DFT results

F (R-3m), at 4 GPa
functional: HSE06+D3
remark: doubtful: two programs disagree under rVV10
volume strain εV: -25.18 %